DFT results

Formula, Functional, Result
Sb(0001)/La2O3(0001) interface, r2SCAN+rVV10, interlayer distance at the interface 2.95 angstrom
orthorhombic Ru2Si(010)/half-Heusler ZrCoBi(110), r2SCAN+rVV10, smallest cross-interface atomic separation 2.41 angstrom; interface dipole Δ 1.23 eV